First-principles data

WSi2(110)/Pca2_1-ZrO2(001)/WSi2(110) heterostructure under short-circuit boundary conditions, 8 cation planes thick, tetragonal WSi2 strained to fit the film, abrupt single-domain model, polarization counted from cubic fluorite | r²SCAN+rVV10 (remark: this method missed its lab check; the electrode is strained by up to 7.2%; includes any change in the interface's bonding) | change in the electron barrier on polarization switching (pointing away from the electrode minus toward it): -1.06 eV | effective screening length: -0.069 Å